DFT results

| Formula | Case | Method | Remark | Result |
|---|---|---|---|---|
| glassy In2O3 | no defects | LAK ΔSCF on r2SCAN geometries | such values missed their lab check; a learned potential made the glass | sample-averaged shift (7 quenched samples) in the mean O 1s minus In 3d binding-energy difference, referenced to crystalline In2O3 -0.12 eV; change in the mean O 1s − In 3d binding-energy difference relative to crystalline In2O3, lowest of 7 quenched samples -0.15 eV; shift of the mean BE(O 1s) − BE(In 3d) versus crystalline In2O3, maximum over 7 quenched samples -0.10 eV; sample-to-sample variation (1σ) of the shift in the average O 1s minus In 3d binding-energy separation for 7 quenched samples 0.02 eV |
| non-crystalline In–Ga–Zn oxide with [In]:[Ga]:[Zn] = 3:2:1 | undefected host, quenched structure no. 7 | r2SCAN ΔSCF | such values missed their lab check; a learned potential made the glass | change in mean BE(O 1s) − mean BE(In 3d) vs. crystalline In2O3 0.01 eV; Δ(ΔBE) vs. crystalline β-Ga2O3 (mean O 1s BE minus mean Ga 2p BE) -0.34 eV; change in mean BE(O 1s) − mean BE(Zn 2p) vs. crystalline ZnO -0.25 eV |
| amorphous InGaO_x (In/Ga = 3/1) | undefected host, quenched structure no. 8 | HSE06 ΔSCF on r2SCAN geometries | such values missed their lab check; a learned potential made the glass | change in mean BE(O 1s) − mean BE(In 3d) vs. crystalline In2O3 -0.05 eV; Δ(ΔBE) vs. crystalline β-Ga2O3 (mean O 1s BE minus mean Ga 2p BE) -0.47 eV |